TiPt₂S₂Se₄ (C2/m, monoclinic) was studied in LDA, where its ΔHf equals -0.7 eV per atom.
Within r²SCAN, CdGdPtGe2 (I-4m2) is found to have a ΔHf of -0.6 eV per atom.
CdCo3Al2 (P4/mmm) was studied in LDA, where its ΔHf equals -0.3 eV per atom.
Sc₂In₂Y₃N₇ (R3m, rhombohedral) was studied in LDA (remark: doubtful: it includes the strain energy of another functional's geometry), where its ΔHf equals -1.6 eV per atom.
Ba₃Ti₂S₆ (I4/mmm, tetragonal) was studied in PET-OMat-S (machine-learned potential), where its ΔHf equals -1.7 eV per atom.
Within GGA-PBEsol, Pt3GeSi2 (C222) is found to have a ΔHf of -0.4 eV per atom.
Within PET-OMAD-S+D3(BJ) (machine-learned potential), As₂SSe₂ (C2/m, monoclinic) is found to have a ΔHf of -0.2 eV per atom.
Within rVV10, HfZrTiTe3S3 (P1) is found to have a ΔHf of -1.2 eV per atom.